Li₂Au₂Ni (Pmmn), (2+2) SL / BEEF-vdW / electron spin polarization in an energy window around EF: -21.33 %
A15 vanadium-gallium (Pm3̄n) / AM05 / DOS near EF (about ±0.4 eV): 1.462 states/eV per atom / electron spin polarization in an energy window around EF: -4.04 % / largest local spin magnetic moment μ_spin: 0.175 μB
TaWS₄ (R3m), (2+2) SL / DFT (LDA) / formation energy per atom: -1.3 eV per atom
LaLuK2F8 (P4/mmm), 1 + 1 superlattice / DFT-HSE06 / computed band gap: 8.6 eV
V₂Ru₃Ir₃ (R3̄m), (1+1) SL / DFT (LDA) / DOS near EF (about ±0.4 eV): 0.847 states/eV per atom
ReGaSi (P4/nmm) / DFT-HSE06 / computed band gap: 0.8 eV
VMoC₂ (P3m1), (2+2) SL / PET-OMat-S (machine-learned potential) / bulk modulus K: 324 GPa
gold difluoride (AuF₂) (Immm) / SCAN+rVV10 / computed band gap: 0.0 eV
Sc₂BiSb (P3m1), (2+2) SL / DFT-r2SCAN / DOS near EF (about ±0.4 eV): 0.213 states/eV per atom
Ru₃P₂ (P3̄m1) / DFT-HSE06 / mean atomic volume: 13 Å³/atom
HfZrTi₂Ge₈ (Pmm2), (2+2) SL / DFT-r2SCAN / average distance between Zr and its 10 nearest neighbours: 2.886 Å
ZrPdGa (P6₃/mmc) / DFT-PBEsol / second-order elastic constant C33: 172.2 GPa / second-order elastic constant C44: 39.47 GPa / Poisson's ratio (Hill): 0.331 / longitudinal sound velocity vl (polycrystalline): 4.956 km s⁻¹ / shear sound speed (polycrystalline): 2.491 km s⁻¹ / elastic Debye temperature θD: 326.3 K
RbCs₂Cu₃P₂ (R3̄m) / DFT-HSE06 / mass density: 4.329 g/cm³ / mean nearest-neighbour distance: 2.775 Å / a-axis length: 6.282 Å / length of lattice vector c: 20.33 Å / average distance between Cs and its 14 nearest neighbours: 3.723 Å
ordered Pd₃Al₀.₅In₀.₅ (Fm3̄m), (1+1) SL / PET-OMat-S (machine-learned potential) / formation energy per atom: -0.5 eV per atom
TaCoNiAl (R3̄m), (2+2) SL / EAM (force field) / mean atomic volume: 14 Å³/atom
Co₂ZrSi₂ (I4/mmm) / DFT-r2SCAN / a-axis length: 3.720 Å / length of lattice vector c: 9.596 Å / mass density: 6.634 g/cm³ / mean nearest-neighbour distance: 2.357 Å / average distance between Zr and its 16 nearest neighbours: 2.959 Å
Zr₄RuRh₃ (Amm2) / DFT-r2SCAN / a-axis length: 4.436 Å / unit-cell parameter b: 3.284 Å / length of lattice vector c: 19.66 Å / mass density: 8.983 g/cm³ / mean nearest-neighbour distance: 2.713 Å / average distance between Zr and its 5 nearest neighbours: 2.758 Å
Zr4IrCu (P4/mmm) / DFT (LDA) / DOS near EF (about ±0.4 eV): 0.804 states/eV per atom
Ni₆MnBi (R3̄m), (2+2) SL / DFT-r2SCAN (remark: doubtful: it includes the strain energy of another functional's geometry) / formation energy per atom: 0.0 eV per atom
YGaSiGe (P4/mmm), (1+1) SL / DFT (LDA) (remark: doubtful: it includes the strain energy of another functional's geometry) / formation energy per atom: -0.5 eV per atom
Mg₄PdPtCu₆ (R3̄m), (1+1) SL / DFT-r2SCAN / DOS near EF (about ±0.4 eV): 0.306 states/eV per atom
Ti3Ag3Pt2 (R-3m), 1 + 1 superlattice / DFT-r2SCAN / formation energy per atom: -0.2 eV per atom
VIr2 (C2/m) / DFT-PBEsol / formation energy per atom: -0.4 eV per atom
La2Pd2Ga4SiGe (Pmm2), 1 + 1 superlattice / DFT-r2SCAN / formation energy per atom: -0.8 eV per atom